r2SCAN on HSE06 geometries run on rutile GeO2 (space group P42/mnm), Pd on Ge's site, charge -1, spin 1/2, about C2h symmetry, nucleus: O with 2 Ge at 1.84 to 1.87 Å and 1 Pd at 1.97 Å, 1.97 Å from the atom with the most spin, mean of 2 alike finished: eQV_zz/h at the ¹⁷O nucleus = 8.91 MHz, local spin population from Voronoi analysis = 0.007 electrons
r2SCAN on HSE06 geometries run on orthorhombic Si2N2O (space group Cmc2_1), O_N-F_O pair, charge +1, spin 1/2, about C1 symmetry, nucleus: O with 2 Si at 1.60 to 1.63 Å, 3.78 Å from the atom with the most spin (remark: this charge is never the stable one) finished: eQV_zz/h at the ¹⁷O nucleus = -4.93 MHz, local spin population from Voronoi analysis = 0.004 electrons
r2SCAN on HSE06 geometries run on corundum (Al2O3), Ta_i, charge -1, spin 1, about C1 symmetry, nucleus: O with 4 Al at 1.78 to 1.90 Å, part of the defect, 2.94 Å from the atom with the most spin (remark: this charge is never the stable one; the ground state is unsure) finished: eQV_zz/h at the ¹⁷O nucleus = -2.00 MHz, local spin population from Voronoi analysis = 0.052 electrons
DD-PBE0 on HSE06 geometries run on monoclinic ZrO2 (space group P2_1/c), H_i-Al_Zr pair, charge +1, spin 1/2, about C1 symmetry, nucleus: O with 1 Al at 1.98 Å and 3 Zr at 2.22 to 2.70 Å, 2.47 Å from the atom with the most spin (remark: a lower, rearranged state exists; the sign means little, as η is near 1) finished: eQV_zz/h at the ¹⁷O nucleus = -2.22 MHz
PBEsol on HSE06 geometries run on rutile TiO2, Y_Ti, charge 0, spin 1/2, about C1 symmetry, nucleus: O with 3 Ti at 1.92 to 2.05 Å, 2.75 Å from the atom with the most spin (remark: the sign means little, as η is near 1) finished: eQV_zz/h at the ¹⁷O nucleus = 0.88 MHz
DFT-HSE06 run on monoclinic HfO2 (space group P2_1/c), Ti_Hf-Sn_Hf pair, charge -1, spin 1/2, about C1 symmetry, nucleus: O with 3 Hf at 2.11 to 2.22 Å and 1 Ti at 2.19 Å, 2.19 Å from the atom with the most spin (remark: the sign means little, as η is near 1) finished: eQV_zz/h at the ¹⁷O nucleus = 0.62 MHz, η_EFG = 0.95
r2SCAN on HSE06 geometries run on tetragonal HfSiO4 (space group I4_1/amd), Fe_Hf, charge -2, spin 2, about D2d symmetry, nucleus: O with 1 Si at 1.63 Å and 2 Hf at 2.08 to 2.32 Å, 4.56 Å from the atom with the most spin, mean of 4 alike finished: eQV_zz/h at the ¹⁷O nucleus = -2.66 MHz, local spin population from Voronoi analysis = 0.002 electrons
r2SCAN on HSE06 geometries run on monoclinic Ga2O3, Li_i-Zn_Ga pair, charge +2, spin 1, on the Ga site with 4 O at a mean 1.84 Å, about Cs symmetry, nucleus: O with 3 Ga at 1.86 to 1.99 Å, 2.43 Å from the atom with the most spin, mean of 2 alike finished: eQV_zz/h at the ¹⁷O nucleus = 1.87 MHz, local spin population from Voronoi analysis = 0.204 electrons
DD-PBE0 on HSE06 geometries run on HfZrO4 (space group Pc), Al on Hf's site next to interstitial H, polar orthorhombic phase, Hf and Zr in alternate (001) planes, charge -1, spin 1/2, about C1 symmetry, nucleus: O with 2 Hf at 2.13 to 2.26 Å and 2 Zr at 2.15 to 2.21 Å, 2.21 Å from the atom with the most spin (remark: this charge is never the stable one; the sign means little, as η is near 1) finished: eQV_zz/h at the ¹⁷O nucleus = 1.06 MHz
r2SCAN on HSE06 geometries run on low quartz (SiO2), Cu_i-Ge_Si pair, charge +2, spin 1/2, about C1 symmetry, nucleus: O with 2 Si at 1.65 to 1.67 Å and 1 Cu at 2.24 Å, 2.24 Å from the atom with the most spin (remark: the sign means little, as η is near 1) finished: eQV_zz/h at the ¹⁷O nucleus = -4.31 MHz
r2SCAN on HSE06 geometries run on zinc oxide, substitutional K on the Zn site, charge 0, spin 1/2, about Cs symmetry, nucleus: O with 4 Zn at 1.93 to 1.99 Å, 2.85 Å from the atom with the most spin, mean of 2 alike finished: eQV_zz/h at the ¹⁷O nucleus = -0.65 MHz, local spin population from Voronoi analysis = 0.046 electrons
DD-PBE0 on HSE06 geometries run on ZrSiO4 (space group I41/amd), N on O's site next to Y on Zr's site, charge 0, spin 1, about Cs symmetry, nucleus: O with 1 Si at 1.60 Å and 2 Zr at 2.14 to 2.28 Å, 2.7 Å from the atom with the most spin, mean of 2 alike (remark: the sign means little, as η is near 1) finished: eQV_zz/h at the ¹⁷O nucleus = -2.46 MHz